Computed values

According to r²SCAN-D4/SMD//B3LYP-D4 with 12 explicit outer waters, the aqueous acid–base equilibrium [Pt(OH)$_{2}$(H$_{2}$O)$_{2}$] ⇌ H⁺ + [Pt(OH)$_{3}$(H$_{2}$O)]⁻ (remark: the same calculation in ωB97M-V/SMD missed its lab check; the method's mean absolute error on like measurements is 2.6 log units) has a pK_a at 25 °C of 5.9.
At the PBE0-D3(BJ)/SMD//B3LYP-D4 with no outer waters and a literature proton hydration energy level, the aqueous equilibrium [V(OH)(H2O)5]²⁺ ⇌ [V(OH)2(H2O)4]⁺ + H⁺ (remark: the same calculation in ωB97M-V/SMD missed its lab check; the method's mean absolute error on like measurements is 4.1 log units) shows a pK_a at 25 °C of 2.2.